Simulation summary

At the PET-OMAD-S (machine-learned potential) level, lead cadmium tin telluride (Pb2CdSnTe4) in P4mm (-0.8% (110) biaxial strain) shows an E_strained − E_unstrained of 1.544 meV atom⁻¹ and an average in-plane stress (tensile positive) of -1.012 GPa.
According to r2SCAN+D3(BJ)-ATM, ZrZn5 intermetallic in P2/m has an atomic volume of 15 Å^3/atom.
At the MS1 level, V2Tl intermetallic in I4/mmm shows an atomic volume of 16 Å^3/atom.
At the PBEsol+D3 level, lithium magnesium antimonide (LiMgSb) in P63mc shows an electron band mass of 0.26 m_e.
According to HSE06, WAu4 intermetallic in R-3m has a frequency of the lowest Γ-point optical mode (negative values denote imaginary frequencies) of 30.07 cm⁻¹.
According to rev-vdW-DF2, Pb4CGe3 in P-4m2 has a frequency of the lowest Γ-point optical mode (negative values denote imaginary frequencies) of 18.80 cm⁻¹.
At the HSE06 level, RbFe2As2 in I4/mmm shows a calculated electronic band gap of 0.0 eV. As measured, it has a band gap of 0 eV (a metal, no gap).
At the r2SCAN level, calcium silver sulfide (CaAg2S2) in I4/mmm shows an atomic volume of 20 Å^3/atom.